We ran PBEsol on NiCoFe2B4 in Pm, #6 and found that its d_min(B–first shell) is 1.793 Å and its d_max from B to its first coordination shell is 1.819 Å.